Calculated properties

At the HSE06-D3(BJ)//r²SCAN+rVV10 level, the etch step (*Si)2(*SiH)SiH + NF2(g) → (*Si)2(*SiH)Si• + NHF2(g) (NF2• taking H) on Si(100)-2×1 with the dangling bond of every dimer atom saturated by one H (in-plane cell area of 1.18 nm²) (remark: its k-points omit Γ, so the gap may be too wide) shows a computed gap of the thin slab with its surface states (before the step) of 2.12 eV, a highest occupied level of the slab (before the step, relative to vacuum) of -5.50 eV, a lowest unoccupied level of the slab (before the step, relative to vacuum) of -3.38 eV, a computed gap of the thin slab with its surface states (at the transition state) of 1.46 eV, a computed gap of the thin slab with its surface states (after the step, with any gaseous product gone) of 1.47 eV and a highest occupied level of the slab (after the step, with any gaseous product gone, relative to vacuum) of -5.28 eV.
At the HSE06-D3(BJ)//r²SCAN+rVV10 level, the etch step (*O)2TiF2 + HCl(g) → (*O)TiClF2 + *OH (HCl breaking the Ti-O back bond; once the site has reacted with 1 HF; Ti in place of the reacting Si atom; the site also has a dative bond to *OH) on α-cristobalite SiO2 cut along the (101) plane and hydroxylated to 4.9 Q³ Si–OH groups per nm² (in-plane cell area of 1.63 nm²) shows a computed gap of the thin slab with its surface states (before the step) of 6.01 eV, a highest occupied level of the slab (before the step, relative to vacuum) of -9.24 eV, a lowest unoccupied level of the slab (before the step, relative to vacuum) of -3.23 eV and a computed gap of the thin slab with its surface states (with the products adsorbed) of 4.88 eV.